MoRu$_{3}$ (P-6m2) | LDA | average volume per atom: 13.6 Å³ per atom